Calculated properties

According to LC-ωPBE-D3(BJ)/SMD//B3LYP-D4, the reaction of Si(OH)3-NHSiH3 (SiN cluster model) with liquid water to break the Si-N bond (microsolvated by 3 additional waters, in pure water, associative channel) (remark: this method missed its lab check) has a Gibbs energy of the reactant complex relative to the separated reactants (25 °C) of 14.0 kJ/mol, a Gibbs energy of the first transition state relative to the separated reactants (Si-O forms and 2 H transfers, 25 °C) of 87.9 kJ/mol, a Gibbs energy of the intermediate relative to the separated reactants (adduct, 25 °C) of 25.2 kJ/mol and a Gibbs energy of the product complex relative to the separated reactants (25 °C) of -17.8 kJ/mol.

At the r2SCAN+rVV10 level, RuO4 adsorbed on bare W(110) (coverage 0.88 per nm², intact) (remark: partly dissociated, with a bond stretched by over 18%; at best metastable, as a reacted form is lower in r2SCAN+rVV10) shows a shortest bond from adsorbate O to surface W of 2.07 Å and a largest change in Ru-O bond length on adsorption of 0.419 Å.

At the PBEsol on rescaled r2SCAN geometries (VASP) level, Cu occupying an interstitial site at a (3,1)-type single Shockley fault lying in the (0001) plane of carborundum (#186) (4H polytype, Zhdanov notation read towards the Si face, charge state +1) (remark: not checked against measurements; uncertain by about 0.005 eV from the potential step across the fault) shows a segregation energy (on the lowest site in or beside the fault, negative if bound, from the side of the polar fault on which the guest's energy is lower) of 0.010 eV.

According to harmonic transition-state theory on RPBE//rev-vdW-DF2, the reaction H2* → 2 H* on Ru(10-15) precovered with 11.8 O per nm² (1.35 nm² cell) (remark: the search may have missed a lower arrangement of the layer; no saddle, and the path may rise further; the reactant is unbound in this method, so this means little) has a log10 of the forward rate constant in s⁻¹ (200 °C) of 12.1, a log10 of the forward rate constant in s⁻¹ (300 °C) of 12.3 and a log10 of the forward rate constant in s⁻¹ (400 °C) of 12.3.

At the PBEsol on rescaled r2SCAN geometries level, the Si-B pair (Si on Cu's site and interstitial B) in Cu (Fm-3m) (108-site supercell) (remark: not checked against measurements; the lone B has another site of nearly the same energy; may not be converged with the k-mesh) shows a binding energy (of the most stable configuration found, positive if they attract) of 0.009 eV.

According to HSE06 on r2SCAN+rVV10 geometries, layered hexagonal (held flat) GaN with Lu on 16.7% of the cation sites (stress-free, one quasi-random Ga40Lu8N48 cell) (remark: not checked against measurements) has an energy relative to the wurtzite phase of 357.7 meV per formula unit.

According to DFT-PBEsol, randomly distributed Mo vacancies in trimolybdenum silicide (#223) (concentration 4% on the molybdenum sublattice, 3.1 per 100 sites overall) has a shortest distance from Si to the nearest Si of 4.03 Å, a shortest distance from Si to the nearest Mo of 2.57 Å and a shortest distance from Mo to the nearest Mo of 2.38 Å.

At the optB88-vdW//PBE0-D3(BJ) level, the gas-phase reaction Si(CH3)3(N(C(CH3)(NCH(CH3)2))(CH(CH3)2)) → Si(CH3)3(N(C(CH3)(NH))(CH(CH3)2)) + CH3CHCH2 (remark: the same calculation in ωB97M-V missed its lab check on main-group barriers) shows an activation enthalpy at 298 K (one step) of 241.7 kJ/mol.

According to transition-state theory on r2SCAN+rVV10, bis(ethylcyclopentadienyl)ruthenium adsorbed on a full inhibitor layer of CF3COOH (bound by CF3COOH + NH2* → C2O2F3* + NH3; 3.4 per nm²) on amorphous Si3N4 with 4.3 NH2 and 4.3 NH per nm² (1.16 nm² cell) (remark: not checked against measurements; one patch of a glass that a learned potential made; the slab has a lower form; with estimated vibrations) has a Arrhenius activation energy of molecular desorption (250 °C) of 0.67 eV, a log10 of the prefactor of molecular desorption in s⁻¹ (250 °C) of 18.2, a log10 of the rate constant of molecular desorption in s⁻¹ (150 °C) of 10.2, a log10 of the rate constant of molecular desorption in s⁻¹ (250 °C) of 11.8 and a log10 of the rate constant of molecular desorption in s⁻¹ (350 °C) of 12.8.

At the HSE06 ΔSCF level, a Si atom (bonded to 1 F at 1.59 Å and 3 C at 1.84 to 1.89 Å; bonded to the added F; 0.4 Å into the 4H-SiC from the interface) at a Si dangling bond (backed by three C) with added F (charge 0; 0.3 Å into the amorphous SiO2 from the interface) in a stack of SiO2 on 4H-SiC(1-100) (remark: atoms' shifts narrowly missed their lab check; one small model of the interface; the frozen core made Si's shifts 12% too large in test molecules) shows a core-level Si 2p binding-energy shift (relative to the mean line inside the 4H-SiC without the defect) of 0.64 eV.

According to DD-r2SCAN, substitutional rhenium on the gallium site in indium gallium zinc oxide (#10) (ordered cation arrangement, net magnetization 1 μB (q = +3), 2 μB (q = +2)) has a transition level above valence band (+3/+2) of 1.53 eV and a transition level below conduction band (+3/+2) of 2.55 eV.

According to transition-state theory on ωB97M-V//r2SCAN+rVV10, tricarbonyl(trimethylenemethane)ruthenium adsorbed on a full inhibitor layer of butylphosphonic acid (bound by BuPO3H2 + OH* → PC4H10O3* + H2O; 5.4 per nm²), less one molecule per cell, on a-Al2O3 with a surface OH coverage of 7.2 per nm² (1.11 nm² periodic slab model) (remark: not checked against measurements; one patch of a glass that a learned potential made; the reference layer relaxed to a lower form; the slab has a lower form; with estimated vibrations) has a Arrhenius activation energy of molecular desorption (250 °C) of 0.54 eV, a log10 of the rate constant of molecular desorption in s⁻¹ (150 °C) of 11.1 and a log10 of the rate constant of molecular desorption in s⁻¹ (250 °C) of 12.4.

According to r2SCAN with HSE06 band edges, Mg on Al's site in InAl7N8 (Cm) (an ordered alloy, on the 2a site with 4 N neighbours at a mean 1.91 Å) (remark: a further charge may be stable; this method missed its lab check) has a highest stable charge of 0.00 e and a lowest stable charge of -1 e.

At the ωB97X-D3(BJ) level, the exchange reaction WO2Cl2(g) + Zn(C2H5)2(g) → WO2(C2H5)Cl(g) + Zn(C2H5)Cl(g) shows a W-Cl distance (reacting bond in the first reactant) of 2.25 Å, a W-Cl Mayer bond order (reacting bond in the first reactant) of 1.09, a Hirshfeld charge on the W in the first reactant of 0.78 e, a Zn-C distance (reacting bond in the second reactant) of 1.96 Å, a Zn-C Mayer bond order (reacting bond in the second reactant) of 0.97 and a Hirshfeld charge on the Zn in the second reactant of 0.48 e.

At the DFT-HSE06 level, V_O with 2 added H near the a-Al2O3/a-InGaZn4O7 interface (6.4 Å into the a-InGaZn4O7 from interface 1) (remark: one site in one model; one charge is only metastable; the glass itself may hold the carrier; the passivant doesn't stay bonded at the defect; a nearby site is lower; a lower state of another sort isn't counted; includes a wider rearrangement of the stack; this method missed its lab check) shows a transition level above valence band of amorphous InGaZn4O7 (+2/0) of 2.84 eV.

At the ωB97M-V//r2SCAN+rVV10 level, the reaction O-H* + HfCl4 → O-HfCl3* + HCl at a full inhibitor layer of (3-aminopropyl)triethoxysilane (bound by APTES + H* → SiC7H18NO2* + C2H6O; 1.4 per nm²) on a-SiO2 with a surface OH coverage of 4.1 per nm² (1.45 nm² periodic slab model) (remark: not checked against measurements; one patch of a glass that a learned potential made; the slab has a lower form) shows a reaction energy (from the separated reactants to the separated products) of -0.70 eV.

At the ωB97M-V//ωB97X-D3(BJ) level, gaseous W(NtBu)2 (name: bis(tert-butylimido)tungsten) (remark: spin-contaminated) shows a ground-state spin multiplicity of 1.

At the scalar-relativistic r2SCAN level, a two-atom system of uncharged Ge and Lu in free space (for the lowest-energy unrestricted determinant found) shows a net number of unpaired spins (2.4 Å apart) of 3.

According to r2SCAN+rVV10//rev-vdW-DF2, the hydrogen adatom on the (111) face of rhodium with a pre-existing adlayer of 2.5 2,4-pentanedionate ligands per nm² (1.57 nm² cell, acac: acetylacetonate) (remark: the same calculation in rev-vdW-DF2 missed its lab check on clean surfaces; the slab's lower magnetic state isn't used) has a formation energy (against H2(g)) of -0.37 eV.

At the DFT-r2SCAN level, the recoil ejection of GeH2 from the surface of (2×1)-reconstructed Si0.5Ge0.5(100) surface with one H bonded to each dimer atom and 1.6 HF per nm² added afterward (kick along the outward normal to the group GeH2 as a whole, which has 1 Ge-Ge and 1 Ge-Si bonds to the surface and whose Ge lies 1.34 Å below the highest atom, 1.22 nm² cell at 0 K) (remark: not checked against measurements) shows a frozen-atom removal energy (to take neutral GeH2 far away with every atom frozen) of 4.33 eV.

According to r2SCAN+rVV10, a freestanding HfO2 membrane with (001) faces and 4 cation layers, derived from the monoclinic P21/c polymorph (26 Å² surface cell, 2 × (one O swapped for 2 F) on each of the top and bottom faces) (remark: not checked against measurements) has an effective coordination number in cation layer 1 (counted from the surface, mean of both faces) of 6.5 and an effective coordination number in cation layer 2 (counted from the surface, mean of both faces) of 6.8.

According to DFT-PBEsol, 4-atom Cu cluster on H-passivated Si(111) with one H per surface Si atom (best structure from the search, no reaction with the substrate) (remark: the same calculation in r2SCAN+rVV10 missed its lab check; an atom lies within the surface; includes the cost of raising sunken adatoms to the surface; rests on an intact structure that is metastable against reacting with the surface) has a binding energy per atom against isolated adatoms (positive if bound) of 0.12 eV and an energy to detach one atom as an isolated adatom of 0.70 eV.

At the r2SCAN+rVV10//rev-vdW-DF2 level, CH2CHN* dissociation to CHCHN* + H* on the NiAl(110) surface exposing both Al and Ni (remark: not checked against measurements) shows a reaction energy (each species adsorbed separately) of 0.07 eV.

According to r2SCAN+rVV10//rev-vdW-DF2, the reaction TaCp(CO)* → Ta(Cp)* + CO* on Si-terminated TaSi2(10-12) (remark: the same calculation in rev-vdW-DF2 missed its lab check; the surface itself rearranges) has an activation barrier from the adsorbed reactant of 0.55 eV.